Simulation summary

compound, system, theory, remark, surface formation energy [J/m^2]
L12 Zr₃Al, "(111) slab, slab thickness = 10.0 Å", DFT (r2SCAN), doubtful: it includes the strain energy of another functional's geometry, 1.84